Calculated properties

- BaRh$_{2}$Si$_{9}$ [C2/c], (0 0 1) facet, Si-terminated, with 2 Si beneath, from the bulk band edges: HSE06 hybrid DFT VBM depth below vacuum 4.60 eV
- Cu$_{2}$BeSnSe$_{4}$ [I$\bar{4}$], (1 1 0) facet, terminated by a half-occupied layer of Se, with Se and CuSn beneath, from the bulk band edges: r2SCAN meta-GGA VBM depth below vacuum 5.21 eV